Simulation summary

DFT-r2SCAN gives a film of Ru3Cr on a-Al2O3 (remark: a learned potential made the glass; this method failed a lab check: effective work function on HfO₂) a metal gate effective work function of 4.410 eV.

r2SCAN+rVV10 with HSE06 band edges predicts that rhombohedral AlF3(01-12) covered by cubic TiRu(100) (remark: this method failed a lab check: a barrier's change between two metals on one substrate) has an n-type Schottky barrier of 3.33 eV and a p-type Schottky barrier of 7.41 eV.